At the DFT (r2SCAN) level, rhombohedral TiSn(BO3)2 (R-3, rhombohedral) shows a ΔHf of -2.5 eV per atom.

At the HSEsol level, Rb2AgCl3 (Pnma) shows a ΔHf of -1.6 eV per atom.

At the DFT (r2SCAN) level, monoclinic Al2Si2O5F4 (Cm, monoclinic) shows a ΔHf of -3.4 eV per atom.

According to DFT (r2SCAN), cubic zinc fluoride (Pa-3, cubic) has a ΔHf of -2.6 eV per atom. Experimentally, ZnF2 (P42/mnm) has a formation enthalpy of -764.4 kJ/mol, or -2.641 eV/atom (298 K, fluorine bomb calorimetry).